Simulation summary

We ran LDA on C₁₄H₁₄Cl₂N₂O₄Pt (space group C2/c) (pressure: 4.5 GPa) and found that its calculated direct gap Eg,dir is 2.010 eV.
We ran LDA on Ca2 I6 Mn1 (space group R-3) and found that its max. atomic spin moment ms is 4.173 μB.
We ran r2SCAN on Al2 Co1 Sn2 (space group C2/m) and found that its mean distance between the Sn site and its first-shell neighbors is 2.977 angstrom.
When Co12 Mo2 Ta1 W1 (space group P-6m2) ((0001) biaxial strain, ε = -1%) is calculated with r2SCAN, the length of lattice vector a is 5.024 angstrom, the unit-cell edge length c is 8.248 angstrom, the calculated density is 11.64 g/cm3, the avg. NN distance rNN is 2.455 angstrom, the shortest bond length from W to its first coordination sphere is 2.512 angstrom and the maximum distance from W to its first-shell neighbors is 2.528 angstrom.